First-principles data

BiSn₂Sb₃Te₈ (Cm); rev-vdW-DF2; shortest distance from Te to its first shell of neighbours: 3.004 Å; longest distance from Te to its first shell of neighbours: 3.250 Å
cubic WCaBa₂O₆, biaxially strained by -1.6% in the (001) plane; DFT-PBEsol; density: 6.854 g/cm³; mean distance to the nearest neighbour: 2.150 Å; shortest distance from Ca to its first shell of neighbours: 2.214 Å; longest distance from Ca to its first shell of neighbours: 2.291 Å; strain normal to the (001) plane: 0.859 %